{"formula": "Fe2Co", "sg": "#139", "xc": "r2SCAN, from the Fermi surface", "direction-averaged plasma frequency [eV]": 6.76}
{"formula": "VMn3Co4", "sg": "#229", "xc": "r2SCAN, from the Fermi surface", "direction-averaged plasma frequency [eV]": 3.26}
{"formula": "Ti3Co4Cu", "sg": "R-3m", "xc": "r2SCAN, from the Fermi surface", "direction-averaged plasma frequency [eV]": 3.13}
{"formula": "MoRe7Al4", "sg": "#99", "xc": "r2SCAN, from the Fermi surface", "direction-averaged plasma frequency [eV]": 3.48}
{"formula": "WRu2Ir", "sg": "P4/mmm", "xc": "r2SCAN, from the Fermi surface", "direction-averaged plasma frequency [eV]": 6.22}
{"formula": "B2 ScIr", "sg": "#221", "xc": "r2SCAN, from the Fermi surface", "direction-averaged plasma frequency [eV]": 3.57}
{"formula": "ScTi3Ni12", "sg": "Im-3m", "xc": "r2SCAN, from the Fermi surface", "direction-averaged plasma frequency [eV]": 2.89}